DFT results

- OH-covered a-SiO2 with 4.1 OH sites per nm², reaction O-SiMe2Cl* + H2O → O-SiMe2(OH)* + HCl (co-reactant's ligand exchange; following O-H* + SiMe2Cl2 → O-SiMe2Cl* + HCl; the grafted Si is bonded to one O of the surface), slab area 1.45 nm² per cell: r2SCAN+rVV10 (remark: one patch of a glass that a learned potential made) calculated energy gap of the unreacted thin slab including surface states 6.16 eV, calculated electronic gap of the thin slab model with its surface states in the TS structure 5.04 eV, calculated band gap of the thin slab after the reaction step (surface states included, any gas-phase product removed) 5.78 eV
- wurtzite GaN [P63mc, #186], F_N–Cd_Ga pair, charge -1, atom: Ga with 1 F at 1.88 Å and 3 N at 1.90 to 1.92 Å, 1.9 Å from the defect: HSE06 ΔSCF on r2SCAN geometries (remark: such values missed their lab check, which had only other elements) Ga 2p core-level shift (CLS) referenced to the ideal bulk crystal 0.22 eV